lithium lutetium nickel germanide (LiLuNiGe) (F-43m), (110) face, 6.5 Å thin film; HSE06 hybrid DFT; calculated band gap 0.00 eV
ordered In0.6Ga0.4As0.8Sb0.2 (Cm), neutral F in an interstitial position, pure-element reservoirs, 30-atom supercell; HSE06 hybrid DFT (remark: doubtful: it includes the strain energy of another functional's geometry); formation energy -1.08 eV
niobium nickel arsenide (NbNiAs) (Pnma), (001) face, 10.8 Å thin film; HSE06 hybrid DFT; density of states within about 0.2 eV of the Fermi energy 0.351 states/eV per atom
indium gallium aluminum antimonide (In3Ga3AlSb7) (Cm), Cd dopant on an In site (site 2 of 3), substituted fraction x = 1/9; r2SCAN+rVV10; ΔE_sub 0.53 eV
Au6AgSn (P-6m2), neutral H interstitial, 24-atom cell, from the pure elements; HSE06 hybrid DFT (remark: doubtful: it includes the strain energy of another functional's geometry); formation energy 1.03 eV
V2MgO2F8, neutral vacant F site (site 2 of 3) in a sheet, 26-atom host supercell; DFT (PBEsol); electron affinity χ 6.26 eV
ordered Hf0.5Zr0.5NbS4 (C2/m), neutral Zr antisite on the Nb site, pure-element reservoirs, 24-atom supercell; rVV10; formation energy -1.63 eV
Rh2Pd3 intermetallic (R-3m); PET-OMat-S (machine-learned potential) (remark: without LO-TO splitting); highest-frequency Γ mode without LO–TO splitting 231 1/cm
InAlPAs (Cm), (010) surface, 10.2 Å film; WC; IP 5.20 eV
ruthenium osmium phosphide (RuOs2P12) (P-1); DFT (PBEsol); polycrystalline longitudinal sound velocity 7.290 km/s; transverse wave speed c_T in a polycrystalline solid 4.333 km/s; θ_D from elastic constants 573.8 K
calcium manganese iron silicide (CaMnFeSi2) (I-4m2), Cr dopant on a Fe site, substituted fraction x = 1/5; MACE-MPA-0 (machine-learned potential); ΔE_sub 0.48 eV
Ag3SbF12 (P-1), neutral vacant F site (site 4 of 6), 32-atom host supercell; DFT (PBEsol) (remark: doubtful: the moment doesn't fit the electron count, so bands are partly filled on this k-mesh); calculated largest gap near E_F 1.087 eV; calculated HOMO-LUMO energy gap ΔE_HL 0.000 eV
Au7Zn2Ga2 intermetallic (Imm2), (010) face, 12.4 Å thin film; HSE06 hybrid DFT (remark: doubtful); density of states within about 0.2 eV of the Fermi energy 0.215 states/eV per atom
W2Mo3S2Se8 (Cm); r2SCAN+D3(BJ); direction-averaged hole mass m_h (harmonic mean) 0.838 m_0
indium telluride (In3Te) (R-3m), (11-20) face, 6.2 Å thin film; r2SCAN meta-GGA; mean nearest-neighbour (NN) spacing 3.015 Å; height difference between the highest and lowest nuclei in the film 4.579 Å; minimum atomic pair distance r_min 2.981 Å
TiHf2S2Se4 (P-3m1), neutral Ti antisite on the Hf site, pure-element reservoirs, 36-atom supercell; DFT-LDA (remark: doubtful: it includes the strain energy of another functional's geometry); formation energy 0.64 eV